Relaxed structures from a DFT study of these cases:
- N on Si's site with added H near the interface of Si2N2O on Si(001)
- N on Si's site near the interface of Si2N2O on Si(001)

They can include metastable forms and reference structures, such as a clean host or a free molecule. Learned potentials proposed many of the starting structures, and made any amorphous part.

A periodic cell (H9N51O25Si160, charge -2), relaxed in r2SCAN:
245
Lattice="11.5491 0 0 0 11.5491 0 -0.0578 0.2343 28.0609" pbc="T T T"
O 7.356 7.482 0.094
N 11.324 0.235 0.16
N 3.495 3.324 0.347
Si 9.493 3.911 0.725
Si 6.543 11.482 0.677
Si 1.381 0.325 0.892
Si 5.096 3.683 0.927
Si 5.893 7.623 0.873
Si 1.36 7.76 0.914
Si 9.699 0.09 0.987
Si 10.483 7.792 0.998
Si 2.077 4.012 1.147
Si 1.892 9.795 2.046
Si 5.812 1.793 2.103
Si 9.631 5.854 2.083
Si 5.958 9.636 2.098
Si 9.531 2.052 2.244
Si 5.599 5.688 2.181
Si 9.752 9.659 2.251
Si 1.677 2.069 2.412
Si 1.925 5.971 2.366
Si 7.651 5.784 3.439
Si 3.9 9.725 3.375
Si 3.811 1.894 3.487
Si 7.629 1.96 3.583
Si 11.478 5.749 3.599
Si 7.787 9.59 3.571
Si 0.086 9.711 3.626
Si 11.362 2.003 3.736
Si 3.835 5.899 3.688
Si 3.837 3.85 4.877
Si 7.676 3.904 4.897
Si 7.692 7.666 4.92
Si 11.53 7.722 4.937
Si 3.877 7.86 4.926
Si 3.834 11.559 4.887
Si 7.705 11.551 4.914
Si 11.514 0.042 5.021
Si 11.482 3.909 5.047
Si 1.93 3.849 6.278
Si 5.751 3.892 6.256
Si 9.548 3.883 6.341
Si 1.928 7.73 6.279
Si 5.782 7.749 6.31
Si 9.601 7.686 6.329
Si 1.932 11.576 6.301
Si 5.764 11.567 6.262
Si 9.582 11.552 6.349
Si 5.767 1.962 7.616
Si 1.937 5.773 7.621
Si 5.75 5.788 7.646
Si 1.904 9.644 7.646
Si 1.929 1.95 7.66
Si 9.594 1.952 7.686
Si 9.588 5.761 7.724
Si 9.583 9.621 7.686
Si 5.775 9.671 7.659
Si -0.003 1.95 9.022
Si 7.662 1.949 9.031
Si 3.857 1.963 9.003
Si 0.024 5.71 9.017
Si 3.83 5.75 9.012
Si -0.011 9.631 9.021
Si 3.839 9.639 8.999
Si 7.642 5.729 9.066
Si 7.669 9.652 9.06
Si 0.007 7.655 10.319
Si 3.835 7.684 10.327
Si 3.849 11.583 10.341
Si 3.833 3.847 10.431
Si 7.659 7.682 10.361
Si -0.005 11.584 10.377
Si 7.685 11.603 10.412
Si 0.051 3.809 10.481
Si 7.633 3.791 10.502
Si 9.625 7.676 11.647
Si 5.733 7.608 11.699
Si 1.919 7.658 11.678
Si 1.938 11.63 11.706
Si 5.74 11.565 11.737
Si 9.63 11.624 11.744
Si 9.63 3.831 11.794
Si 1.988 3.748 11.909
Si 5.668 3.71 11.902
Si 1.906 9.65 12.914
Si 5.704 9.57 12.948
Si 9.629 9.615 12.948
Si 5.745 5.714 13.134
Si 1.934 5.79 13.12
Si 9.589 5.814 13.079
Si 9.687 1.944 13.218
Si 2.251 1.78 13.348
Si 5.437 1.757 13.324
N 3.854 1.355 14.183
Si 7.666 9.512 14.2
Si 3.777 9.629 14.286
Si 0.012 9.805 14.265
Si 11.515 5.96 14.409
Si 7.625 1.9 14.518
Si 3.846 5.806 14.522
Si 7.681 5.752 14.485
Si 0.148 1.999 14.701
Si 3.813 11.587 15.537
Si 7.679 11.351 15.582
Si 7.59 7.74 15.743
Si 3.776 7.809 15.718
Si -0.012 7.993 15.665
H 3.304 2.925 15.818
Si 7.821 3.859 15.903
Si 0.071 4.166 15.877
Si 11.451 11.48 15.934
Si 3.791 4.246 16.289
Si 5.78 10.805 16.787
Si 9.56 8.22 16.901
Si 1.865 7.942 17.077
Si 5.633 8.236 17.052
Si 5.914 3.728 17.249
Si 9.38 11.119 17.152
Si 1.883 11.206 17.163
Si 9.765 4.404 17.31
Si 1.803 4.781 17.399
N 1.975 9.545 17.948
O 9.301 1.013 17.991
N 1.658 6.42 18.075
N 9.107 9.594 18.05
N 6.079 2.25 18.286
H 10.09 3.359 18.307
O 5.316 7.315 18.434
N 1.988 0.739 18.542
O 1.516 3.602 18.54
Si 9.773 6.594 18.468
Si 6.15 0.539 18.683
N 6.344 4.747 18.651
N 8.262 7.167 19.104
Si 1.757 2.266 19.402
Si 5.516 6.029 19.423
Si 8.859 1.48 19.466
Si 6.655 3.31 19.52
Si 8.298 8.867 19.465
Si 1.668 9.529 19.649
N 4.865 11.248 19.584
Si 3.333 0.396 19.683
Si 1.099 6.634 19.713
N 10.998 7.083 19.677
N 7.501 0.504 19.85
H 7.932 6.693 19.938
O 6.815 9.412 19.919
N 3.392 2.097 19.974
N 8.254 3.037 19.966
N 4.119 5.185 20
O 0.079 9.698 19.982
N 2.101 7.988 20.344
O 10.132 1.197 20.436
N 2.507 10.706 20.588
Si 4.131 3.461 20.666
Si 10.841 8.462 20.709
Si 5.516 10.052 20.727
N 1.337 5.374 20.796
O 6.272 6.523 20.839
N 0.82 2.526 20.928
O 5.724 3.177 20.865
N 9.222 8.838 20.937
Si 3.002 5.52 21.238
N 4.728 8.638 21.43
Si 7.498 0.372 21.569
Si 10.859 2.097 21.578
Si 8.447 3.295 21.674
O 10.059 3.526 21.779
Si 1.341 3.946 21.777
Si 3.076 8.18 21.804
N 3.058 3.926 21.871
N 6.031 11.174 21.971
H 7.714 4.474 22.113
Si 5.904 7.497 22.11
O -0.024 8.268 22.179
Si 2.421 10.827 22.266
N 8.715 11.015 22.328
N 8.04 1.805 22.48
N 3.058 6.63 22.513
Si 8.681 9.332 22.477
O 3.616 0.224 22.709
N 7.166 8.516 22.753
O 1.073 11.458 22.842
N 2.596 9.31 22.983
Si 5.138 0.357 23.206
N 10.752 1.455 23.205
Si 9.135 0.749 23.403
N 5.17 2.068 23.38
H 6.048 2.569 23.418
N 0.808 4.292 23.43
N 5.38 6.419 23.462
H 6.797 8.841 23.647
Si 11.099 8.11 23.737
O 7.943 6.083 23.849
Si 0.809 1.12 23.887
N 10.535 6.529 23.921
N 9.728 9.154 23.91
N 2.198 2.155 23.951
Si 3.773 6.006 23.986
Si 3.873 2.631 24.3
N 3.497 4.343 24.438
Si 11.319 5.131 24.419
Si 6.526 5.991 24.606
Si 2.197 9.393 24.641
Si 1.888 3.708 24.668
Si 9.209 5.969 24.805
N 0.883 8.243 24.835
N 5.405 11.376 24.799
N 8.516 11.592 24.894
N 9.872 4.381 25.002
H 1.778 10.725 24.959
H 5.223 10.427 25.098
O 6.547 4.492 25.222
Si 9.201 10.062 25.276
O 0.56 0.745 25.446
N 3.208 6.814 25.402
O 3.458 9.321 25.737
O 6.439 7.139 25.764
N 0.674 5.554 25.868
Si 1.512 7.008 25.872
N 4.119 2.081 25.961
Si 5.415 0.984 26.067
N 6.857 1.97 26.131
O 8.075 9.215 26.104
O 8.918 6.711 26.221
N 9.788 1.763 26.309
N 1.627 3.257 26.327
O 10.416 10.514 26.265
Si 8.253 1 26.367
Si 9.755 3.459 26.435
Si 10.974 0.503 26.542
Si 6.869 3.636 26.595
Si 7.703 7.727 26.602
Si 3.551 7.966 26.653
Si 2.93 2.435 27.14
Si 0.796 4.434 27.262
N 8.364 3.903 27.352
N 1.99 7.691 27.388
O 5.455 11.658 27.447
O 5.763 4.225 27.571
H 10.014 8.176 27.648
N 10.781 4.002 27.681
O 4.724 8.026 27.724
O 2.39 1.009 27.766
N 8.144 0.291 27.988

A periodic cell (H9N51O25Si160, charge -2), relaxed in r2SCAN:
245
Lattice="11.5491 0 0 0 11.5491 0 -0.0578 0.2343 28.0609" pbc="T T T"
O 7.349 7.477 0.096
N 11.315 0.236 0.167
N 3.487 3.332 0.356
Si 9.485 3.912 0.721
Si 6.524 11.485 0.67
Si 1.371 0.332 0.895
Si 5.088 3.695 0.922
Si 5.884 7.628 0.864
Si 1.356 7.765 0.911
Si 9.688 0.094 0.986
Si 10.468 7.799 0.996
Si 2.061 4.018 1.144
Si 1.881 9.802 2.049
Si 5.8 1.803 2.103
Si 9.61 5.861 2.085
Si 5.945 9.642 2.092
Si 9.513 2.056 2.25
Si 5.571 5.702 2.181
Si 9.741 9.667 2.252
Si 1.659 2.078 2.417
Si 1.908 5.973 2.369
Si 7.624 5.795 3.443
Si 3.884 9.742 3.385
Si 3.795 1.902 3.49
Si 7.609 1.975 3.591
Si 11.459 5.758 3.604
Si 7.765 9.607 3.566
Si 0.07 9.73 3.629
Si 11.345 2.024 3.747
Si 3.815 5.912 3.692
Si 3.819 3.864 4.876
Si 7.65 3.92 4.9
Si 7.649 7.686 4.901
Si 11.504 7.741 4.93
Si 3.85 7.875 4.924
Si 3.813 11.577 4.893
Si 7.678 11.566 4.913
Si 11.49 0.058 5.026
Si 11.459 3.927 5.057
Si 1.913 3.866 6.279
Si 5.727 3.912 6.263
Si 9.519 3.909 6.342
Si 9.553 7.713 6.293
Si 1.903 7.754 6.276
Si 5.752 7.773 6.315
Si 1.909 11.596 6.306
Si 5.741 11.588 6.269
Si 9.55 11.573 6.346
Si 5.739 1.984 7.63
Si 1.92 5.797 7.621
Si 1.908 1.971 7.667
Si 9.552 1.973 7.683
Si 5.712 5.809 7.661
Si 9.532 5.808 7.699
Si 9.54 9.635 7.674
Si 1.879 9.663 7.658
Si 5.743 9.696 7.676
Si 3.83 1.99 9.022
Si 7.63 1.973 9.046
Si 11.506 1.976 9.002
Si 3.8 5.764 9.038
Si 11.516 5.78 8.957
Si 3.808 9.682 9.029
Si 11.493 9.655 8.999
Si 7.609 5.749 9.082
Si 7.64 9.68 9.072
Si -0.008 7.692 10.307
Si 3.814 7.713 10.337
Si 11.517 11.594 10.341
Si 11.508 3.899 10.375
Si 7.634 7.708 10.367
Si 3.811 11.63 10.383
Si 7.641 11.628 10.431
Si 7.563 3.814 10.525
Si 3.784 3.861 10.466
Si 9.613 7.696 11.639
Si 1.869 0.2 11.71
Si 5.716 7.626 11.716
Si 1.9 7.743 11.692
Si 9.618 11.64 11.725
Si 1.824 3.832 11.806
Si 9.594 3.855 11.766
Si 5.706 11.614 11.79
Si 5.614 3.671 11.972
Si 9.639 9.635 12.938
Si 1.918 9.754 12.919
Si 5.705 9.588 12.959
Si 5.72 5.714 13.133
Si 1.897 5.834 13.087
Si 9.575 5.825 13.065
Si 2.068 1.99 13.239
Si 9.727 1.963 13.196
Si 5.643 1.715 13.543
Si 7.682 9.503 14.193
Si 3.79 9.69 14.309
Si 0.024 9.837 14.264
Si 11.497 5.987 14.401
Si 7.799 1.879 14.521
Si 7.674 5.722 14.47
Si 3.814 5.808 14.507
Si 0.092 2.048 14.622
N 4.767 1.33 14.924
Si 7.76 11.317 15.597
H 3.157 2.926 15.655
Si 7.619 7.705 15.718
Si 3.791 7.818 15.703
Si -0.002 8.016 15.657
Si 4.112 11.537 15.718
Si 7.836 3.829 15.899
Si 0.046 4.181 15.854
Si -0.017 11.528 15.914
Si 3.746 4.168 16.217
Si 9.577 8.204 16.9
Si 5.955 10.618 16.899
Si 5.682 8.159 17.049
Si 1.883 7.938 17.072
Si 1.993 11.215 17.148
Si 5.882 3.62 17.197
Si 9.463 11.097 17.153
Si 9.76 4.401 17.315
Si 1.803 4.763 17.378
N 1.996 9.535 17.944
O 9.326 0.983 18.003
N 1.668 6.406 18.064
N 9.146 9.574 18.058
N 6.087 2.168 18.268
H 10.104 3.346 18.297
O 5.335 7.251 18.424
O 1.514 3.587 18.531
Si 9.781 6.577 18.468
N 1.999 0.728 18.555
N 6.309 4.671 18.609
Si 6.189 0.468 18.695
N 8.272 7.157 19.103
Si 1.764 2.253 19.397
Si 5.525 5.966 19.404
Si 8.873 1.45 19.471
Si 6.647 3.251 19.489
Si 8.316 8.857 19.464
Si 1.681 9.52 19.637
N 4.876 11.224 19.594
Si 3.346 0.387 19.686
Si 1.11 6.621 19.7
N 11.009 7.071 19.678
N 7.523 0.473 19.874
H 7.931 6.683 19.933
O 6.831 9.386 19.946
N 3.395 2.085 19.986
N 8.251 3.007 19.955
N 4.123 5.156 20.005
O 0.095 9.689 19.986
N 2.108 7.975 20.341
O 10.139 1.178 20.454
N 2.52 10.691 20.591
Si 4.137 3.444 20.672
Si 10.857 8.452 20.706
Si 5.523 10.029 20.732
N 1.347 5.362 20.791
O 6.277 6.478 20.828
N 0.822 2.519 20.933
O 5.73 3.14 20.851
N 9.239 8.83 20.939
Si 3.008 5.505 21.238
N 4.735 8.612 21.429
Si 7.501 0.354 21.583
Si 10.862 2.092 21.582
Si 8.438 3.277 21.66
O 10.049 3.515 21.78
Si 1.347 3.937 21.771
Si 3.079 8.167 21.798
N 3.064 3.914 21.882
N 6.032 11.153 21.984
H 7.703 4.455 22.099
Si 5.913 7.466 22.089
O -0.017 8.259 22.184
Si 2.422 10.816 22.262
N 8.714 10.999 22.348
N 8.038 1.793 22.489
N 3.056 6.618 22.515
Si 8.685 9.315 22.475
O 3.611 0.212 22.727
N 7.175 8.484 22.744
O 1.073 11.445 22.845
N 2.6 9.298 22.981
Si 5.136 0.344 23.208
N 10.753 1.451 23.214
Si 9.136 0.743 23.406
N 5.173 2.055 23.39
H 6.048 2.561 23.399
N 0.809 4.286 23.433
N 5.381 6.401 23.458
H 6.795 8.809 23.634
Si 11.1 8.102 23.736
Si 0.808 1.107 23.888
O 7.944 6.067 23.856
N 10.534 6.521 23.924
N 9.727 9.141 23.919
N 2.198 2.143 23.961
Si 3.772 5.997 23.982
Si 3.872 2.625 24.298
N 3.495 4.335 24.446
Si 11.318 5.123 24.418
Si 6.523 5.978 24.603
Si 2.197 9.387 24.633
Si 1.888 3.697 24.664
Si 9.21 5.963 24.809
N 0.882 8.24 24.837
N 5.403 11.369 24.807
N 8.517 11.587 24.905
N 9.872 4.374 25.01
H 1.779 10.718 24.956
H 5.217 10.421 25.107
O 6.542 4.48 25.224
Si 9.198 10.053 25.278
N 3.204 6.805 25.405
O 0.556 0.736 25.452
O 3.455 9.316 25.735
O 6.435 7.124 25.766
N 0.661 5.557 25.875
Si 1.507 7.006 25.87
N 4.115 2.083 25.968
Si 5.406 0.982 26.065
N 6.85 1.964 26.144
O 8.069 9.209 26.111
O 8.917 6.706 26.227
N 9.781 1.757 26.326
N 1.622 3.259 26.331
O 10.407 10.505 26.28
Si 8.247 0.993 26.37
Si 9.752 3.454 26.439
Si 10.967 0.495 26.544
Si 6.864 3.632 26.596
Si 7.697 7.719 26.6
Si 3.545 7.962 26.647
Si 2.926 2.439 27.141
Si 0.788 4.437 27.258
N 8.358 3.9 27.357
N 1.984 7.69 27.39
O 5.435 11.658 27.449
O 5.765 4.235 27.576
H 10.012 8.178 27.643
N 10.776 3.999 27.69
O 4.715 8.031 27.722
O 2.387 1.017 27.78
N 8.129 0.29 27.999

A periodic cell (H9N51O25Si160, charge -2), relaxed in r2SCAN:
245
Lattice="11.5491 0 0 0 11.5491 0 -0.0578 0.2343 28.0609" pbc="T T T"
O 7.356 7.491 0.098
N 11.321 0.234 0.161
N 3.496 3.326 0.36
Si 9.494 3.908 0.721
Si 6.534 11.482 0.668
Si 1.376 0.329 0.887
Si 5.096 3.69 0.926
Si 5.891 7.627 0.867
Si 1.361 7.76 0.915
Si 9.696 0.089 0.979
Si 10.475 7.792 1.001
Si 2.067 4.011 1.142
Si 1.888 9.798 2.046
Si 5.811 1.795 2.108
Si 9.621 5.851 2.089
Si 5.961 9.634 2.104
Si 9.523 2.048 2.248
Si 5.586 5.698 2.188
Si 9.752 9.662 2.252
Si 1.668 2.069 2.414
Si 1.917 5.963 2.367
Si 3.889 9.731 3.385
Si 3.802 1.888 3.49
Si 7.643 5.783 3.456
Si 7.624 1.959 3.595
Si 11.472 5.742 3.605
Si 7.787 9.588 3.58
Si 0.081 9.718 3.63
Si 11.355 2.009 3.746
Si 3.82 5.897 3.691
Si 3.828 3.848 4.876
Si 7.668 3.901 4.908
Si 7.685 7.665 4.928
Si 11.521 7.722 4.932
Si 3.852 7.859 4.919
Si 7.699 11.55 4.924
Si 3.821 11.563 4.895
Si 11.503 0.044 5.028
Si 11.472 3.91 5.058
Si 1.923 3.848 6.284
Si 5.737 3.892 6.258
Si 1.911 7.733 6.286
Si 9.603 7.679 6.335
Si 5.756 7.751 6.293
Si 1.919 11.579 6.312
Si 5.753 11.568 6.265
Si 9.539 3.884 6.352
Si 9.574 11.553 6.361
Si 5.757 1.965 7.623
Si 1.925 5.771 7.636
Si 5.728 5.796 7.641
Si 1.916 1.952 7.674
Si 9.579 1.955 7.701
Si 9.582 5.756 7.745
Si 1.882 9.646 7.666
Si 9.576 9.617 7.698
Si 5.752 9.663 7.654
Si -0.017 1.951 9.038
Si 3.845 1.966 9.013
Si 7.645 1.954 9.04
Si 0.019 5.698 9.047
Si 3.82 5.756 9.024
Si 3.822 9.645 9.013
Si 7.644 9.638 9.042
Si 7.618 5.738 9.06
Si 11.523 9.639 9.051
Si -0.002 7.653 10.335
Si 3.821 7.691 10.34
Si 3.821 3.851 10.439
Si 7.639 7.684 10.362
Si 3.827 11.593 10.358
Si 7.663 11.58 10.38
Si 11.513 11.595 10.405
Si 0.028 3.798 10.516
Si 7.62 3.816 10.494
Si 1.921 0.107 11.739
Si 9.568 0.109 11.739
Si 5.72 7.612 11.716
Si 1.911 7.663 11.701
Si 9.606 7.671 11.652
Si 5.737 11.573 11.732
Si 9.586 3.796 11.813
Si 5.662 3.729 11.905
Si 1.989 3.754 11.94
Si 9.611 9.632 12.923
Si 1.896 9.663 12.925
Si 5.694 9.583 12.954
Si 9.581 5.8 13.077
Si 9.7 1.927 13.245
Si 5.721 5.723 13.16
Si 1.968 5.797 13.153
Si 5.472 1.758 13.342
Si 2.304 1.794 13.416
N 3.903 1.341 14.167
Si 7.662 9.518 14.196
Si 3.768 9.653 14.293
Si -0.011 9.805 14.255
Si 11.516 5.964 14.397
Si 7.655 1.911 14.48
Si 7.676 5.746 14.487
Si 3.862 5.763 14.602
Si 0.634 2.02 15.171
Si 3.814 11.613 15.539
Si 7.684 11.368 15.566
Si 7.59 7.742 15.735
Si 3.78 7.811 15.698
Si -0.001 7.997 15.665
Si 7.791 3.852 15.906
Si 0.104 4.241 15.927
Si 11.447 11.439 15.944
H 1.806 1.991 16.164
Si 3.774 4.022 16.16
Si 5.794 10.813 16.777
Si 9.563 8.216 16.895
Si 5.628 8.237 17.04
Si 1.893 7.937 17.086
Si 9.376 11.118 17.147
Si 5.839 3.767 17.216
Si 1.878 11.194 17.177
Si 9.758 4.402 17.306
Si 1.91 4.765 17.371
O 9.305 1.012 17.985
N 2.014 9.534 17.963
N 9.106 9.592 18.044
N 1.72 6.424 18.076
N 6.069 2.264 18.273
H 10.098 3.362 18.305
O 5.325 7.347 18.443
O 1.546 3.62 18.549
Si 9.772 6.585 18.461
N 1.981 0.721 18.567
N 6.34 4.761 18.642
Si 6.142 0.561 18.668
N 8.269 7.167 19.106
Si 1.768 2.27 19.387
Si 5.513 6.038 19.409
Si 8.855 1.488 19.454
Si 6.65 3.323 19.494
Si 8.303 8.866 19.458
N 4.868 11.248 19.573
Si 3.334 0.396 19.688
Si 1.119 6.628 19.691
N 11.015 7.083 19.656
Si 1.69 9.523 19.655
N 7.497 0.511 19.841
H 7.932 6.69 19.935
O 6.823 9.414 19.926
N 3.394 2.094 19.984
N 8.25 3.044 19.955
N 4.121 5.196 20.007
O 0.1 9.698 19.986
O 10.123 1.204 20.434
N 2.108 7.984 20.358
N 2.53 10.697 20.605
Si 4.135 3.468 20.657
Si 10.856 8.457 20.695
Si 5.515 10.055 20.715
N 1.34 5.382 20.8
O 6.271 6.529 20.836
N 0.82 2.53 20.924
O 5.728 3.182 20.855
N 9.237 8.84 20.929
Si 3.004 5.524 21.24
N 4.73 8.645 21.438
Si 7.495 0.378 21.555
Si 10.857 2.106 21.566
Si 8.441 3.3 21.659
O 10.053 3.531 21.781
Si 1.345 3.949 21.763
Si 3.078 8.181 21.809
N 3.062 3.927 21.872
N 6.028 11.178 21.966
H 7.71 4.477 22.109
Si 5.909 7.502 22.101
O -0.022 8.258 22.176
Si 2.427 10.823 22.275
N 8.708 11.018 22.325
N 8.036 1.809 22.474
N 3.057 6.631 22.524
Si 8.686 9.334 22.462
N 7.174 8.515 22.749
O 3.613 0.214 22.753
O 1.074 11.452 22.848
N 2.595 9.306 22.995
Si 5.146 0.352 23.207
N 10.751 1.459 23.199
Si 9.132 0.755 23.388
N 5.18 2.062 23.391
H 6.047 2.58 23.367
N 0.811 4.295 23.432
N 5.382 6.425 23.468
H 6.792 8.868 23.627
Si 11.1 8.11 23.73
Si 0.805 1.122 23.878
O 7.945 6.087 23.86
N 10.535 6.529 23.928
N 9.732 9.158 23.904
N 2.2 2.153 23.955
Si 3.775 6.008 23.985
Si 3.876 2.631 24.292
N 3.502 4.343 24.443
Si 11.319 5.13 24.417
Si 6.525 5.996 24.608
Si 2.192 9.396 24.645
Si 1.893 3.706 24.658
Si 9.211 5.973 24.812
N 0.878 8.245 24.841
N 5.421 11.372 24.805
N 8.522 11.597 24.893
N 9.871 4.382 25.01
H 1.769 10.724 24.974
H 5.216 10.427 25.104
O 6.548 4.497 25.23
Si 9.204 10.064 25.266
O 0.555 0.756 25.445
N 3.204 6.808 25.411
O 3.451 9.322 25.747
O 6.437 7.137 25.777
N 0.66 5.562 25.878
Si 1.506 7.01 25.871
N 4.119 2.083 25.962
Si 5.414 0.985 26.062
N 6.856 1.971 26.145
O 8.081 9.218 26.107
O 8.92 6.713 26.232
N 9.784 1.763 26.326
N 1.633 3.266 26.328
O 10.412 10.514 26.27
Si 8.251 0.997 26.362
Si 9.755 3.459 26.437
Si 10.971 0.502 26.536
Si 6.87 3.639 26.596
Si 7.704 7.731 26.601
Si 3.545 7.964 26.653
Si 2.932 2.44 27.136
Si 0.794 4.438 27.255
N 8.364 3.905 27.361
N 1.982 7.69 27.393
O 5.442 11.661 27.45
O 5.77 4.234 27.58
H 10.022 8.171 27.647
N 10.783 3.998 27.69
O 4.711 8.027 27.735
O 2.39 1.017 27.774
N 8.136 0.288 27.994

A periodic cell (H9N51O25Si160, charge -2), relaxed in r2SCAN:
245
Lattice="11.5491 0 0 0 11.5491 0 -0.0578 0.2343 28.0609" pbc="T T T"
O 7.344 7.47 0.099
N 11.33 0.229 0.167
N 3.508 3.334 0.355
Si 9.496 3.914 0.736
Si 6.539 11.489 0.684
Si 1.388 0.333 0.894
Si 5.104 3.7 0.935
Si 5.887 7.628 0.875
Si 1.372 7.768 0.916
Si 9.705 0.102 0.991
Si 10.485 7.812 1.002
Si 2.083 4.024 1.142
Si 1.915 9.815 2.036
Si 5.827 1.817 2.119
Si 9.635 5.875 2.095
Si 5.972 9.647 2.106
Si 5.596 5.713 2.206
Si 9.539 2.067 2.262
Si 9.77 9.683 2.261
Si 1.683 2.088 2.413
Si 1.939 5.981 2.369
Si 3.911 9.768 3.388
Si 3.818 1.93 3.497
Si 7.662 5.829 3.471
Si 7.64 2.003 3.606
Si 11.496 5.782 3.606
Si 7.8 9.632 3.581
Si 0.115 9.763 3.615
Si 3.837 5.939 3.707
Si 11.379 2.053 3.751
Si 7.718 0.047 4.928
Si 3.848 0.058 4.898
Si 3.851 3.893 4.888
Si 7.696 3.95 4.92
Si 7.714 7.727 4.937
Si 0.023 7.781 4.913
Si 3.887 7.911 4.93
Si -0.011 0.088 5.021
Si 11.501 3.957 5.061
Si 1.949 0.088 6.314
Si 5.777 0.081 6.273
Si 9.609 0.066 6.347
Si 1.95 3.908 6.293
Si 5.764 3.953 6.27
Si 1.948 7.806 6.294
Si 5.791 7.826 6.315
Si 9.663 7.78 6.299
Si 9.575 3.953 6.36
Si 5.785 2.027 7.635
Si 1.968 5.845 7.632
Si 5.763 5.868 7.649
Si 1.956 2.011 7.678
Si 9.622 2.009 7.692
Si 9.633 5.878 7.689
Si 1.932 9.722 7.684
Si 5.787 9.747 7.683
Si 9.642 9.702 7.701
Si 0.024 2.02 9.037
Si 3.874 2.043 9.031
Si 7.693 2.019 9.027
Si 0.042 5.834 9.009
Si 3.853 5.841 9.034
Si 7.697 5.864 9.014
Si 7.712 9.728 9.035
Si 0.036 9.763 9.081
Si 3.857 9.76 9.057
Si 0.031 7.77 10.34
Si 3.849 7.787 10.346
Si 7.718 0.102 10.387
Si 3.893 0.162 10.432
Si 0.029 3.926 10.427
Si 3.869 3.936 10.445
Si 7.695 3.942 10.392
Si 7.666 7.785 10.356
Si 0.105 0.168 10.486
Si 9.63 7.74 11.645
Si 9.656 0.116 11.733
Si 5.746 7.743 11.719
Si 1.939 7.867 11.711
Si 5.827 0.163 11.775
Si 5.807 3.831 11.784
Si 9.627 3.888 11.765
Si 1.935 3.986 11.838
Si 2.053 0.354 11.924
Si 5.704 9.701 12.993
Si 9.641 9.665 12.959
Si 1.965 9.836 13.008
Si 5.757 5.794 13.074
Si 9.577 5.855 13.055
Si 1.922 5.971 13.103
Si 5.614 1.99 13.234
Si 9.621 1.973 13.193
Si 1.933 2.302 13.524
Si 7.675 9.524 14.211
Si 0.02 9.847 14.286
Si 7.651 1.904 14.449
Si 11.488 6 14.391
Si 3.814 9.738 14.418
Si 7.666 5.742 14.454
Si 3.856 5.844 14.467
Si 11.451 2.064 14.71
N 2.955 2.697 14.907
H 3.359 1.786 15.273
Si 7.635 11.353 15.591
Si 7.606 7.704 15.718
Si 3.786 7.8 15.719
Si -0.017 8.004 15.663
Si 7.731 3.829 15.869
Si 3.581 3.998 15.897
Si 11.463 4.196 15.862
Si 3.871 11.456 15.984
Si 11.463 11.5 15.956
Si 9.556 8.208 16.903
Si 5.843 10.582 16.903
Si 5.75 3.542 17.127
Si 1.849 7.848 17.089
Si 5.668 8.12 17.059
Si 9.361 11.11 17.141
Si 1.888 11.051 17.236
Si 9.638 4.415 17.306
Si 1.735 4.65 17.314
O 9.263 0.996 17.991
N 1.646 6.298 18.049
N 1.861 9.396 18.009
N 9.092 9.581 18.051
N 6.032 2.114 18.228
H 10.029 3.355 18.265
O 5.295 7.228 18.438
O 1.476 3.485 18.484
N 6.175 4.616 18.541
Si 9.733 6.566 18.46
N 1.907 0.619 18.609
Si 6.131 0.421 18.692
N 8.225 7.152 19.087
Si 1.7 2.173 19.394
Si 6.573 3.215 19.437
Si 5.451 5.92 19.388
Si 8.806 1.442 19.462
Si 8.278 8.845 19.464
N 4.83 11.18 19.61
Si 3.29 0.317 19.7
Si 1.075 6.543 19.688
N 10.98 7.029 19.665
Si 1.625 9.433 19.695
N 7.47 0.448 19.868
N 8.177 3 19.934
H 7.864 6.671 19.905
N 3.334 2.024 19.976
N 4.056 5.113 20.002
O 6.795 9.361 19.956
O 0.053 9.652 20.064
O 10.073 1.161 20.441
N 2.069 7.889 20.366
N 2.505 10.602 20.619
Si 4.076 3.391 20.653
Si 10.817 8.388 20.727
Si 5.479 9.985 20.743
O 5.671 3.095 20.81
N 1.297 5.299 20.797
O 6.232 6.413 20.812
N 0.77 2.47 20.931
N 9.2 8.781 20.944
Si 2.958 5.453 21.25
N 4.703 8.557 21.434
Si 7.459 0.314 21.577
Si 10.803 2.064 21.573
Si 8.373 3.25 21.645
O 9.987 3.485 21.767
Si 1.306 3.878 21.776
Si 3.049 8.107 21.813
N 3.022 3.855 21.881
N 5.996 11.107 21.993
H 7.635 4.417 22.105
Si 5.888 7.411 22.077
O 11.496 8.185 22.199
Si 2.397 10.758 22.284
N 8.674 10.962 22.348
N 7.997 1.757 22.474
N 3.025 6.559 22.53
Si 8.653 9.277 22.479
N 7.146 8.437 22.738
O 1.045 11.401 22.848
O 3.582 11.701 22.765
N 2.572 9.239 22.997
Si 5.113 0.303 23.221
N 10.719 1.417 23.202
Si 9.101 0.713 23.397
N 5.146 2.017 23.376
H 6.022 2.521 23.378
N 0.776 4.239 23.442
N 5.364 6.359 23.459
H 6.755 8.756 23.624
Si 11.077 8.071 23.756
Si 0.78 1.075 23.876
O 7.934 6.045 23.867
N 9.705 9.117 23.924
N 2.176 2.106 23.963
Si 3.757 5.955 23.991
N 10.517 6.492 23.95
Si 3.853 2.591 24.291
N 3.474 4.298 24.444
Si 11.302 5.094 24.431
Si 6.51 5.959 24.607
Si 2.183 9.352 24.65
Si 1.868 3.659 24.666
Si 9.194 5.935 24.829
N 5.405 11.351 24.824
N 0.859 8.216 24.86
N 8.505 11.573 24.91
N 9.857 4.348 25.03
H 1.776 10.69 24.959
H 5.231 10.403 25.133
O 6.538 4.465 25.238
Si 9.184 10.038 25.281
O 0.539 0.706 25.442
N 3.199 6.774 25.413
O 3.449 9.288 25.743
O 6.419 7.113 25.765
N 0.656 5.531 25.881
Si 1.5 6.98 25.88
N 4.117 2.07 25.965
Si 5.41 0.972 26.074
O 8.054 9.196 26.115
N 6.853 1.957 26.154
O 8.899 6.686 26.243
N 9.783 1.74 26.336
N 1.621 3.235 26.341
O 10.39 10.489 26.29
Si 8.248 0.983 26.376
Si 10.964 0.474 26.546
Si 9.753 3.433 26.461
Si 6.869 3.624 26.611
Si 7.681 7.705 26.602
Si 3.545 7.934 26.654
Si 2.939 2.435 27.144
Si 0.793 4.419 27.264
N 8.363 3.884 27.381
N 1.984 7.666 27.396
O 5.444 11.661 27.468
O 5.78 4.247 27.59
H 10.023 8.183 27.65
N 10.783 3.984 27.705
O 4.708 8.015 27.739
O 2.408 1.013 27.785
N 8.139 0.29 28.012
